r2SCAN+rVV10 run on BrCeCl4Li in No. 12 finished: energy of formation = -2.09 eV/atom